Calculated properties

reaction Ru(Me-amd)* + O* → Ru(CH3NC(CH2)NCH3)* + OH* on Ru(10-11), Me-amd: N,N'-dimethylacetamidinate / r2SCAN+rVV10//rev-vdW-DF2 (remark: this method puts whole depositions too far uphill) / ΔEr (each adsorbed species calculated separately): 0.21 eV
bare W(110), reaction [C5H14NSi]* + HfCl4 → Cl* + [C5H14NSi]HfCl3* at a full inhibitor layer of (dimethylamino)trimethylsilane (bound by SiMe3(NMe2) → SiC5H14N* + ½ H2; 2.0 per nm²), 1.48 nm² cell / rev-vdW-DF2//r2SCAN+rVV10 (remark: not checked against measurements) / reaction energy with the products still adsorbed, referenced to the separated reactants: -1.36 eV
methylated amorphous SiO2 with 2.8 Si-CH3/nm² and 1.4 OH/nm² (model of SiOCH), reaction O-H* + Ru(dmbd)(CO)3 → O-Ru(CO)3(dmbd·H)* (Ru(dmbd)(CO)3 = tricarbonyl(2,3-dimethylbutadiene)ruthenium) at a full inhibitor layer of (dimethylamino)trimethylsilane (bound by SiMe3(NMe2) + H* → SiC3H9* + C2H7N; 0.7 per nm²), A = 1.45 nm² per cell / HSE06-D3(BJ)//r2SCAN+rVV10 (remark: not checked against measurements; one patch of a glass that a learned potential made; the slab may have a lower form) / reaction energy with the products still adsorbed, referenced to the separated reactants: 0.25 eV
bond scission of adsorbed CH3CH(CH2)OH that gives CH3C(CH2)OH* and H* on molybdenum (110) / r2SCAN+rVV10//rev-vdW-DF2 (remark: not checked against measurements) / ΔEr (each adsorbed species calculated separately): -0.56 eV
the reaction H2* + Cl* → HCl* + H* on Ir(111) precovered with 5.8 I per nm², 1.03 nm² cell / RPBE//rev-vdW-DF2 (remark: not checked against measurements; an adsorbed state may be short-lived; only a state on top of the layer, and a chemisorbed one may have been missed) / ΔEr (each adsorbed species calculated separately): -0.14 eV
amorphous Si3N4 with 4.3×10¹⁴ cm⁻² NH2 and 4.3×10¹⁴ cm⁻² NH, reaction [C3H4F3S]* + MoO2Cl2 → Cl* + [C3H4F3S]MoO2Cl at a full inhibitor layer of CF3C2H4SH (bound by CF3C2H4SH + NH2* → C3H4SF3* + NH3; 3.4 per nm²), less one molecule per cell,, A = 1.16 nm² per cell / r2SCAN+rVV10 (remark: not checked against measurements; its edge-sharing tetrahedra may be unusually reactive; one patch of a glass that a learned potential made; the by-product is still bonded; the reference layer relaxed to a lower form; the slab has a lower form) / reaction energy ΔEr from isolated reactants to the intermediate before by-product release: 0.55 eV
chain-C6(ad) → CCCC(ad) + C2(ad) on the Al–Rh termination of RhAl(110), chain-C6: a chain of bare carbon atoms / optB88-vdW//rev-vdW-DF2 (remark: not checked against measurements) / ΔEr (each adsorbed species calculated separately): 0.40 eV
the reaction CH3I* → CH3* + I* on Si-terminated MnP-type RhSi(011) (axes b < a < c) / rev-vdW-DF2 (remark: not checked against measurements) / ΔEr (each adsorbed species calculated separately): -1.59 eV